Computed values

According to optPBE-vdW, the neutral V_Cr defect in W-Cr compound WCr2 (Fd-3m) (24-atom supercell, Cr-rich conditions) has a defect formation energy of 1.69 eV.

According to DFT-LDA, Al2Te5 (I4/m) has a formation energy per atom of -0.30 eV atom⁻¹.

According to PET-OMAD-S (machine-learned potential), the Ba-Au-Ga compound BaAuGa (P213) has an atomic volume of 27.5 Å³ per atom.

At the HSE12 level, a (110) slab of Mg-Ru-Ni-Al compound MgRuNiAl (F-43m) (4.2 Å thick) shows a calculated bandgap of 0.00 eV.

According to GGA-PBEsol, AuSn2Sb (R-3m) has a θD from elastic constants of 177.7 K.

According to HSE06 hybrid DFT, the neutral V_Au defect in strontium gold antimonide (Sr2AuSb) (Fm-3m) (32-atom supercell, referenced to the pure elements) (remark: doubtful: it includes the strain energy of another functional's geometry) has a defect formation energy of 0.78 eV.

According to r²SCAN+rVV10, 1T-NbS2 (P-3m1) has a DOS near EF (about ±0.4 eV) of 0.522 states/eV per atom.

According to vdW-DF2, the (010) surface of BaVSn2F8 (P-1) (11.0 Å film) has an electron affinity (EA) of 2.34 eV.

According to GGA-PBEsol, CaRu2GeAs (I4mm) (remark: without LO-TO splitting) has an ω_max(Γ) of 287 cm-1.

At the r2SCAN meta-GGA level, the In_Ga defect in lanthanum gallium chloride (La3Ga4Cl) (I4/mcm) (1 in every 16 substituted) shows an a-axis lattice constant of 8.232 angstrom, a unit-cell edge length c of 11.46 angstrom, an average distance from the dopant site to its 3 nearest neighbors of 2.754 angstrom and a relative change in volume per atom of 1.111 %.

At the r2SCAN meta-GGA level, Sn2GeSi (P21/m) shows an atomic volume of 27.9 Å³ per atom.

According to r2SCAN meta-GGA, the (100) surface of BeZn3Te4 (I-42m) (8.9 Å film) has a surface energy γ of 0.91 J m⁻².